1. SnGe3Si8 [P3m1, No. 156], P_Si center (site 4 of 8), 1 of 24 replaced: HSE06 M_tot per cell 1 μB, largest local spin magnetic moment μ_spin 0.055 μB
2. La2CuAl7 intermetallic [P4mm, No. 99], Ba_La center (next to 16 Al), with 10% barium: rVV10 average DOS within approximately ±0.4 eV of the Fermi level 0.347 states/eV per atom
3. ordered Ge0.75Si0.25 [P3m1, No. 156], As_Ge center (site 2 of 6), with 4.17% arsenic: GFN1-xTB (tight binding) computed HOMO-LUMO gap 0.000 eV
4. yttrium scandium nitride (YSc4N5) [C2/m, No. 12], (100) surface, 14.1-Å-thick slab: revPBE VBM depth below vacuum 3.3 eV
5. CoFe intermetallic [Cmmm, No. 65], (010) surface, 10.0-Å-thick slab: PET-OMat-S (machine-learned potential) surface formation energy 2.3 J/m^2
6. titanium iridium silicide (TiIrSi2) [Pmc2_1, No. 26], (010) surface, 4.6-Å-thick slab: r2SCAN surface formation energy 1.5 J/m^2
7. tungsten vanadium sulfide (WVS4) [P-6m2, No. 187]: PBE average DOS within approximately ±0.4 eV of the Fermi level 0.301 states/eV per atom, spin polarization P close to the Fermi level -18.87 %, largest local spin magnetic moment μ_spin 0.638 μB
8. MoTe2 (molybdenum ditelluride) [P2_1/m, No. 11]: PBE average DOS within approximately ±0.4 eV of the Fermi level 0.355 states/eV per atom
9. lautite (CuAsS) [Pnma], neutral Cu-on-As antisite, 24-atom cell, from the pure elements: LDA (remark: doubtful: it includes the strain energy of another functional's geometry) formation energy E_f 0.9 eV
10. ordered MgGa1.5Al0.5O4 [R-3m, No. 166]: BLYP directionally averaged hole effective mass (harmonic mean) 1.488 m0
11. ordered In0.8Ga0.2Sb [I-4, No. 82], In_Sb^{×} center (next to 4 In), 30-atom supercell: PBE mean outward displacement of first-shell atoms from the defect site -0.015 Å, maximum atomic displacement in the host lattice 0.132 Å
12. TaNbN [P4/nmm], (100) surface, 6.2 Å film: PET-MAD-S 1.6 (machine-learned potential) surface formation energy 2.9 J/m^2
13. GeBi2Sb2Te7 [P3m1], neutral Sb vacancy (site 2 of 2), 36-atom cell: rVV10 mean outward displacement of first-shell atoms from the defect site -0.025 Å, maximum atomic displacement in the host lattice 0.216 Å
14. WPI [P6_3mc, No. 186], 2D sheet, 1 layer thick: PBE+D3(BJ) average DOS within approximately ±0.2 eV of the Fermi level 0.584 states/eV per atom
15. MgAl2 [Fd-3m], neutral Al-on-Mg antisite, 48-atom cell: SCAN average DOS within approximately ±0.4 eV of the Fermi level 0.370 states/eV per atom
16. TiTaAl4 intermetallic [Amm2, No. 38]: PBE (remark: doubtful: it includes the strain energy of another functional's geometry) E_f -0.3 eV atom⁻¹
17. 3R-molybdenum diselenide, 2D sheet, 1 layer thick: optB88-vdW directionally averaged hole effective mass (harmonic mean) 0.670 m0
18. MgO (magnesium oxide), (001) slab, ca. 8 Å thick: HSE06 computed energy gap 5.0 eV
19. Ba2AgSb [Fm-3m]: PBE0@PBE computed energy gap 0.9 eV
20. sodium copper selenide (NaCuSe) [P4/nmm, No. 129], Cd_Cu center, 1 of 8 replaced: MACE-MPA-0 (machine-learned potential) substitutional energy 0.4 eV
21. hafnium titanium carbide (Hf2TiC3) [P-3m1, No. 164], (10-10) surface, 8.3-Å-thick slab: r2SCAN computed energy gap 0.0 eV
22. hexagonal close-packed yttrium, (10-10) surface, 9.3-Å-thick slab: LDA average DOS within approximately ±0.2 eV of the Fermi level 2.113 states/eV per atom
23. bismite (bismuth oxide), (010) surface, 12.1-Å-thick slab: rSCAN (remark: doubtful: it includes the strain energy of another functional's geometry) surface formation energy 0.3 J/m^2
24. niobium molybdenum sulfide (NbMoS4) [Pmn2_1, No. 31]: PBE E_f -0.7 eV atom⁻¹
25. ordered LiTa0.5Nb0.5O3 [R3, No. 146], W_Nb center, 1 of 4 replaced: PBEsol (remark: doubtful) largest local spin magnetic moment μ_spin 0.589 μB
26. lutetium bismuth vanadium oxide (LuBiV2O8) [I-4, No. 82]: PBE mass density 6.918 g/cm3, mean distance to the closest neighbouring atom 1.847 Å, lattice parameter a 5.082 Å, c-axis length 11.41 Å, mean bond length at the Lu site for 8-fold coordination 2.352 Å, mean bond length at the Bi site for 8-fold coordination 2.452 Å
27. CeNi2B2C (cerium nickel borocarbide) [I4/mmm, No. 139], (100) surface, 3.6-Å-thick slab: PET-OMat-S (machine-learned potential) surface formation energy 1.9 J/m^2
28. scandium iron chloride (ScFeCl6) [R3, No. 146], 2D sheet, 1 layer thick: HSEsol computed energy gap 3.1 eV
29. ordered Ba0.5Sr0.5F2 [Pmn2_1, No. 31]: PET-MAD-S 1.6 (machine-learned potential) volume per atom 16 A^3/atom
30. titanium niobium nitride (Ti2NbN3) [P-3m1, No. 164]: LDA (remark: doubtful: it includes the strain energy of another functional's geometry) E_f -2.2 eV atom⁻¹
31. WP (tungsten phosphide) [P-6m2, No. 187]: PBE average DOS within approximately ±0.2 eV of the Fermi level 0.376 states/eV per atom, ⟨vF⟩ 6.909 10⁵ m/s
32. Nb2BiSbS4 [P-3m1, No. 164], Br_S center (site 2 of 2), 1 of 16 replaced: PBE lattice parameter a 3.384 Å, c-axis length 17.68 Å, ⟨d⟩ from the doped site to its 3 NNs 2.659 Å, change in average atomic volume 1.270 %